First-principles data

LC-ωPBE gives a Ge DB backed by three Ge atoms near the Ge(110)/GeO₂ interface (0.8 Å into the Ge from interface 2, total charge 0, reaction: Ge• + H2 → Ge-H + H) (remark: one path at one site in one model; the released atom ends up bonded, not free; not checked against measurements) an energy of the reaction-path starting point relative to the neutral dangling bond and H₂ at infinite separation of 0.29 eV, an E_TS relative to neutral DB + H₂(g) of 1.46 eV and a FS energy referenced to the separated reactants, neutral dangling bond and gas-phase H₂ of 0.49 eV.